Computed values

## Na₃In₃SnS₈ in R3̄m, rhombohedral
r2SCAN+SOC results
hole-band spin splitting: 0.00 meV
spin-splitting parameter α of the valence band: 0.00 eV Å
conduction-band spin splitting: 0.00 meV
conduction band spin splitting parameter α_c: 0.00 eV Å

## AgGeTe₃ in Cc, monoclinic
r2SCAN+SOC results
hole-band spin splitting: 10 meV
spin-splitting parameter α of the valence band: 0.24 eV Å
conduction-band spin splitting: 54 meV

## BiSb₃Se₆ in P2₁/m, monoclinic
r2SCAN+SOC results
hole-band spin splitting: 0.00 meV
spin-splitting parameter α of the valence band: 0.00 eV Å
conduction-band spin splitting: 0.00 meV
conduction band spin splitting parameter α_c: 0.00 eV Å

## ordered Na₀.₃₇₅Li₀.₆₂₅Br in R3̄m, rhombohedral
r2SCAN+SOC results
hole-band spin splitting: 0.00 meV
spin-splitting parameter α of the valence band: 0.00 eV Å
conduction-band spin splitting: 0.00 meV
conduction band spin splitting parameter α_c: 0.00 eV Å

## AgCu2TaSe4 in P-42m
r2SCAN+SOC results
hole-band spin splitting: 0.00 meV
conduction-band spin splitting: 34 meV
conduction band spin splitting parameter α_c: 0.36 eV Å

## BaZrS₃ in Cc, monoclinic
r2SCAN+SOC results
hole-band spin splitting: 9 meV
spin-splitting parameter α of the valence band: 0.40 eV Å
conduction-band spin splitting: 0.00 meV
conduction band spin splitting parameter α_c: 0.09 eV Å

## Cs₂MoC₂O₄S₅ in Pna2₁, orthorhombic
r2SCAN+SOC results
hole-band spin splitting: 0.00 meV
conduction-band spin splitting: 5 meV

## SbOF₃ in P2₁/c, monoclinic
r2SCAN+SOC results
hole-band spin splitting: 0.00 meV
spin-splitting parameter α of the valence band: 0.00 eV Å
conduction-band spin splitting: 0.00 meV
conduction band spin splitting parameter α_c: 0.00 eV Å

## KIO₂F₂ in Pca2₁, orthorhombic
r2SCAN+SOC results
hole-band spin splitting: 28 meV
conduction-band spin splitting: 9 meV
conduction band spin splitting parameter α_c: 0.15 eV Å

## C₈H₁₀Cl₃PTi in P1̄, triclinic
r2SCAN+SOC results
hole-band spin splitting: 0.00 meV
spin-splitting parameter α of the valence band: 0.00 eV Å
conduction-band spin splitting: 0.00 meV
conduction band spin splitting parameter α_c: 0.00 eV Å

## In₃SeBr₇ in P3m1, trigonal
r2SCAN+SOC results
hole-band spin splitting: 48 meV
spin-splitting parameter α of the valence band: 0.51 eV Å
conduction-band spin splitting: 0.00 meV
conduction band spin splitting parameter α_c: 0.08 eV Å

## C₃H₂F₃N in P2₁2₁2₁, orthorhombic
r2SCAN+SOC results
hole-band spin splitting: 0.00 meV
conduction-band spin splitting: 0.00 meV

## CaSbF5 in Cc
r2SCAN+SOC results
hole-band spin splitting: 1 meV
conduction-band spin splitting: 13 meV
conduction band spin splitting parameter α_c: 0.23 eV Å

## CaSnGeO₅ in C2/c, monoclinic
r2SCAN+SOC results
hole-band spin splitting: 0.00 meV
spin-splitting parameter α of the valence band: 0.00 eV Å
conduction-band spin splitting: 0.00 meV
conduction band spin splitting parameter α_c: 0.00 eV Å

## Na₃BiO(OH)₄·2H₂O in P1̄, triclinic
r2SCAN+SOC results
hole-band spin splitting: 0.00 meV
spin-splitting parameter α of the valence band: 0.00 eV Å
conduction-band spin splitting: 0.00 meV
conduction band spin splitting parameter α_c: 0.00 eV Å

## Cs₂RbKV₂O₇ in C2/m, monoclinic
r2SCAN+SOC results
hole-band spin splitting: 0.00 meV
spin-splitting parameter α of the valence band: 0.00 eV Å
conduction-band spin splitting: 0.00 meV
conduction band spin splitting parameter α_c: 0.00 eV Å

## BaCuSeF in P4/nmm, tetragonal
r2SCAN+SOC results
hole-band spin splitting: 0.00 meV
spin-splitting parameter α of the valence band: 0.00 eV Å
conduction-band spin splitting: 0.00 meV
conduction band spin splitting parameter α_c: 0.00 eV Å

## SnGeSe2 in P21/m
r2SCAN+SOC results
hole-band spin splitting: 0.00 meV
spin-splitting parameter α of the valence band: 0.00 eV Å
conduction-band spin splitting: 0.00 meV
conduction band spin splitting parameter α_c: 0.00 eV Å

## C₉H₂₀Br₄ClN in I4̄, tetragonal
r2SCAN+SOC results
hole-band spin splitting: 9 meV
spin-splitting parameter α of the valence band: 0.10 eV Å
conduction-band spin splitting: 0.00 meV

## SrSnO₃ in C2/c, monoclinic
r2SCAN+SOC results
hole-band spin splitting: 0.00 meV
spin-splitting parameter α of the valence band: 0.00 eV Å
conduction-band spin splitting: 0.00 meV
conduction band spin splitting parameter α_c: 0.00 eV Å

## Li₂ZnGeBr₆ in P1, triclinic
r2SCAN+SOC results
hole-band spin splitting: 26 meV
conduction-band spin splitting: 31 meV

## Ba₂SnAsP in P2₁/m, monoclinic
r2SCAN+SOC results
hole-band spin splitting: 0.00 meV
spin-splitting parameter α of the valence band: 0.00 eV Å
conduction-band spin splitting: 0.00 meV
conduction band spin splitting parameter α_c: 0.00 eV Å

## C₁₁H₁₂O₃ in P2₁, monoclinic
r2SCAN+SOC results
hole-band spin splitting: 1 meV
conduction-band spin splitting: 0.00 meV

## Ag₂ClF in Cmce, orthorhombic
r2SCAN+SOC results
hole-band spin splitting: 0.00 meV
spin-splitting parameter α of the valence band: 0.00 eV Å
conduction-band spin splitting: 0.00 meV
conduction band spin splitting parameter α_c: 0.00 eV Å

## Na₃SnSiO₄(BO₃) in P2₁/m, monoclinic
r2SCAN+SOC results
hole-band spin splitting: 0.00 meV
spin-splitting parameter α of the valence band: 0.00 eV Å
conduction-band spin splitting: 0.00 meV
conduction band spin splitting parameter α_c: 0.00 eV Å

## MoSe₂ in P6̄m2, hexagonal
r2SCAN+SOC results
hole-band spin splitting: 0.00 meV
conduction-band spin splitting: 5 meV

## BaInSiH in P3m1
r2SCAN+SOC results
hole-band spin splitting: 0.00 meV
conduction-band spin splitting: 11 meV
conduction band spin splitting parameter α_c: 0.57 eV Å

## Na3AuH4 in Pmn21
r2SCAN+SOC results
hole-band spin splitting: 10 meV
spin-splitting parameter α of the valence band: 0.13 eV Å
conduction-band spin splitting: 74 meV

## Rb₃Ac(BO₃)₂ in P3̄m1, trigonal
r2SCAN+SOC results
hole-band spin splitting: 0.00 meV
spin-splitting parameter α of the valence band: 0.00 eV Å
conduction-band spin splitting: 0.00 meV
conduction band spin splitting parameter α_c: 0.00 eV Å

## Cs₂SnO₂ in P2₁2₁2₁, orthorhombic
r2SCAN+SOC results
hole-band spin splitting: 0.00 meV
spin-splitting parameter α of the valence band: 0.06 eV Å
conduction-band spin splitting: 58 meV
conduction band spin splitting parameter α_c: 0.44 eV Å

## K₂ZnCr₂O₈·2H₂O in C2/c, monoclinic
r2SCAN+SOC results
hole-band spin splitting: 0.00 meV
spin-splitting parameter α of the valence band: 0.00 eV Å
conduction-band spin splitting: 0.00 meV
conduction band spin splitting parameter α_c: 0.00 eV Å

## AlSiP in R3m, rhombohedral
r2SCAN+SOC results
hole-band spin splitting: 0.00 meV
conduction-band spin splitting: 0.00 meV